Computed values

H2O on Cp-precovered Ir(111) (1.9 Cp/nm²), supercell area of 1.61 nm² by rev-vdW-DF2 (remark: the layer rearranges into a lower form than its reference) -> d(O–H) in the adsorbate 0.98 Å